When 2H-C (thickness 20 µm, doping 2E15 cm⁻³) is calculated with VASP (PBE), the V_(BR) is 4810 V, the critical electric field strength Ecr is 3.04 MV/cm and the hole ionization threshold is 6.47 eV. We ran VASP (mBJ) on 6e15 cm-3 doped 2H-GaN of thickness 10 µm and found that its V_(BR) is 2020 V, its critical electric field strength Ecr is 2.60 MV/cm and its electron drift speed at breakdown is 0.921 10⁷ cm/s. We ran VASP (mBJ) on 1.1 µm of GaAs, doped to 1e15 cm⁻³ and found that its V_(BR) is 36.1 V, its electron drift speed at breakdown is 0.500 10⁷ cm/s and its electric field F at αh = 10⁴ cm⁻¹ is 0.341 MV/cm. We ran VASP (PBE) on 5-µm-thick zinc-blende BP doped at 1 × 10¹⁷ cm⁻³ and found that its V_(BR) is 34.0 V, its critical electric field strength Ecr is 1.15 MV/cm, its field strength for an electron impact ionisation rate of 10⁴ per cm is 0.759 MV/cm and its electron drift speed at breakdown is 1.28 10⁷ cm/s. When a cubic (3C) SiC layer with a thickness of 10 µm and a doping density of 2 × 10¹⁵ cm⁻³ is calculated with VASP (PBE), the V_(BR) is 759 V, the critical electric field strength Ecr is 0.935 MV/cm and the field strength for an electron impact ionisation rate of 10⁴ per cm is 1.08 MV/cm. We ran PBE bands corrected to HSE06 with PBE electron-phonon scattering, in energy-diffusion and device equations on 20 µm of 2H-AlGaN2, doped to 1.2e16 cm⁻³ and found that its V_(BR) is 2720 V and its critical electric field strength Ecr is 3.68 MV/cm. We ran Quantum ESPRESSO (PBE) on a 10-µm-thick 3C-AlN drift layer with a doping concentration of 1 × 10¹⁶ cm⁻³ and found that its V_(BR) is 2030 V, its log₁₀ of the tunnelling current density Jt at the breakdown voltage is -12.7 A/cm², its field strength for an electron impact ionisation rate of 10⁴ per cm is 23.6 MV/cm, its electron drift speed at breakdown is 1.05 10⁷ cm/s and its hole ionization threshold is 3.92 eV. When a 20 µm, 4 × 10¹⁵ cm⁻³ doped 4H-Al3GaN4 epilayer is calculated with Quantum ESPRESSO (PBE), the V_(BR) is 6090 V, the log₁₀ of the tunnelling current density Jt at the breakdown voltage is -5.23 A/cm², the field strength for an electron impact ionisation rate of 10⁴ per cm is 5.72 MV/cm and the hole ionization threshold is 4.21 eV.